At the r2SCAN+rVV10 with HSE06 band edges level, Hg vacancy in HgCdTe2 (P3m1) (remark: further charges may be stable) shows a transition level above valence band (0/-2) of 0.27 eV and a transition level below conduction band (0/-2) of 0.34 eV.

At the r2SCAN with HSE06 band edges level, carbon at the phosphorus position (C_P) in Be₂Ge₂As₃P (C2) shows a transition level above valence band (0/-1) of 0.04 eV and a transition level below conduction band (0/-1) of 1.29 eV.

At the r2SCAN+rVV10 with HSE06 band edges level, N on Se's site in Ge3TeSe2 (P3m1) (site 1b at 1/3 2/3 0.8) shows a transition level above valence band (0/-1) of 0.00 eV and a transition level below conduction band (0/-1) of 0.69 eV.

According to HSE06, interstitial fluorine (Fᵢ) in KLiYF₅ (P2₁/c) has a transition level above valence band (+1/0) of 0.51 eV, a transition level below conduction band (+1/0) of 9.05 eV, a transition level above valence band (0/-1) of 2.20 eV and a transition level below conduction band (0/-1) of 7.36 eV.

At the PBE0 level, a lithium interstitial complexed with nitrogen at the oxygen position (Liᵢ–N_O) in monoclinic HfO₂ (P2₁/c) shows a transition level above valence band (+3/+2) of 1.81 eV and a transition level above valence band (+2/0) of 1.82 eV.

At the r²SCAN level, a selenium monovacancy (V_Se) in ZnSe (remark: at or just beyond a band edge in HSE06) shows a transition level above valence band (0/-2) of 1.94 eV.

According to HSE06, carbon at the arsenic position (C_As) in ordered Ga₀.₈₇₅Al₀.₁₂₅As (F4̄3m) (on the 16e position, fractional coordinates 0.38, 0.38, 0.38) has a transition level above valence band (0/-1) of 0.04 eV and a transition level below conduction band (0/-1) of 1.43 eV.

According to HSE06, manganese at the hafnium position (Mn_Hf) in orthorhombic perovskite CaHfS₃ has a transition level above valence band (0/-1) of 0.36 eV, a transition level below conduction band (0/-1) of 1.98 eV, a transition level above valence band (-1/-2) of 0.71 eV and a transition level below conduction band (-1/-2) of 1.63 eV.

At the r2SCAN with HSE06 band edges level, a zinc monovacancy (V_Zn) in Zn₂OS (I4̄2d) (remark: further charges may be stable) shows a transition level above valence band (+4/+2) of 0.42 eV, a transition level below conduction band (+4/+2) of 2.14 eV, a transition level above valence band (+2/0) of 0.72 eV, a transition level below conduction band (+2/0) of 1.83 eV, a transition level above valence band (0/-2) of 1.44 eV and a transition level below conduction band (0/-2) of 1.11 eV.

At the HSE06 level, a tin monovacancy (V_Sn) in TiSnO₃ (P2₁/m) shows a transition level above valence band (0/-2) of 0.94 eV and a transition level below conduction band (0/-2) of 2.14 eV.

At the PBE0 level, interstitial oxygen complexed with fluorine at the oxygen position (Oᵢ–F_O) in hexagonal La₂O₃ (remark: the host may rearrange around F_O–O_i(+1); F_O–O_i(-1) has rearranged away from the named sites) shows a transition level above valence band (+1/-1) of 2.04 eV.

According to HSE06, nitrogen at the oxygen position (N_O) in ScAlO₃ perovskite (8d: 0.19, 0.56, 0.69) (remark: further charges may be stable) has a transition level above valence band (+3/+1) of 1.25 eV, a transition level below conduction band (+3/+1) of 5.32 eV, a transition level above valence band (+1/0) of 1.69 eV, a transition level below conduction band (+1/0) of 4.88 eV, a transition level above valence band (0/-1) of 2.16 eV and a transition level below conduction band (0/-1) of 4.41 eV.

At the HSE06 level, arsenic at the germanium position (As_Ge) in K₂Ge(IO₃)₆ (R3̄) shows a transition level above valence band (+1/-1) of 3.02 eV and a transition level below conduction band (+1/-1) of 1.51 eV.

At the DD-RSH-CAM level, a selenium monovacancy (V_Se) in Cu₂HgSiSe₂S₂ (Fmm2) shows a transition level above valence band (+2/0) of 0.45 eV, a transition level below conduction band (+2/0) of 1.26 eV, a transition level above valence band (0/-1) of 1.50 eV and a transition level below conduction band (0/-1) of 0.21 eV.

According to HSE06, an yttrium monovacancy (V_Y) in cubic Y₂O₃ (Ia3̄) (remark: the host may rearrange around v_Y(+1)) has a transition level above valence band (+1/0) of 0.90 eV and a transition level below conduction band (+1/0) of 4.76 eV.

According to r2SCAN with HSE06 band edges, a magnesium monovacancy (V_Mg) in Mg₂SnGeN₄ (Pmn2₁) has a transition level above valence band (+4/+3) of 0.14 eV, a transition level below conduction band (+4/+3) of 2.59 eV, a transition level above valence band (+3/+2) of 0.41 eV, a transition level below conduction band (+3/+2) of 2.32 eV, a transition level above valence band (-1/-2) of 1.94 eV and a transition level below conduction band (-1/-2) of 0.79 eV.

At the HSE06 level, interstitial H in YSbSe3 (P21/m) shows a transition level above valence band (+1/-1) of 0.83 eV and a transition level below conduction band (+1/-1) of 0.51 eV.

At the r2SCAN with HSE06 band edges level, antimony at the selenium position (Sb_Se) in ullmannite-type BiIrSe shows a transition level above valence band (0/-1) of 0.07 eV and a transition level below conduction band (0/-1) of 1.11 eV.

At the HSE06 level, Sn on Ag's site in AgSnO(AsO4) (C2/c) (remark: further charges may be stable) shows a transition level above valence band (+1/0) of 2.25 eV and a transition level below conduction band (+1/0) of 0.04 eV.

According to DD-RSH-CAM, interstitial H in In3GaN4 (Cm) has a transition level above valence band (+1/0) of 0.98 eV and a transition level below conduction band (+1/0) of 0.00 eV.

According to HSE06, lanthanum at the strontium position (La_Sr) in orthorhombic SrSnO₃ (Pnma) (remark: further charges may be stable) has a transition level above valence band (+1/0) of 3.51 eV and a transition level below conduction band (+1/0) of 0.02 eV.

At the HSE06 level, S on P's site in IrP2 (P21/c) (site 4e at 0.34 0.62 0.13) (remark: further charges may be stable) shows a transition level above valence band (+1/0) of 1.14 eV and a transition level below conduction band (+1/0) of 0.03 eV.

At the HSE06 level, interstitial scandium (Scᵢ) in 2H-CuScO₂ (P6₃/mmc) (remark: further charges may be stable) shows a transition level above valence band (+3/+2) of 2.07 eV, a transition level below conduction band (+3/+2) of 1.59 eV, a transition level above valence band (+2/+1) of 2.19 eV, a transition level below conduction band (+2/+1) of 1.48 eV, a transition level above valence band (+1/-1) of 2.60 eV and a transition level below conduction band (+1/-1) of 1.07 eV.

According to r2SCAN with HSE06 band edges, a hydrogen interstitial (Hᵢ) in KBi₂CuS₄ (Cmc2₁) (remark: further charges may be stable) has a transition level above valence band (+1/-1) of 1.44 eV and a transition level below conduction band (+1/-1) of 0.06 eV.